First-principles data

Q: What does DFT-r2SCAN give for brittle cleavage along a (111) sheet of S solutes occupying Si lattice sites in Si in Fd-3m, #227 (1.95 S per nm² or 1 per 4 primitive cells of the plane, neutral cell, cut between atomic planes 2.36 Å apart) (remark: not checked against measurements; may depend on the slab's thickness; less certain, as the guest may lift the face's reconstruction)?
A: The change in relaxed ideal work of fracture per S atom (energy at the new surface minus that in the bulk, negative if embrittling) is -2.00 eV, the relative change in relaxed work of separation with respect to the pure crystal is -20.6 % and the relaxed cleavage energy (sum over both faces) is 2.41 J m⁻².